ordered Hf₀.₂₅Zr₀.₇₅SeS in C2
functional: r²SCAN
energy of mixing from HfZr3S8 and HfZr3Se8 in the C222 structure: 18.23 meV/atom